Formula & System & Theory & Remark & Direction-averaged optical permittivity \\
\hline
P21/c monoclinic ZrO$_2$ with cation-site Ga (6.25%) and anion-site F (3.12%) & zero pressure, one Zr$_{30}$Ga$_2$O$_{62}$F$_2$ SQS & PBEsol & not checked against measurements & 5.18 \\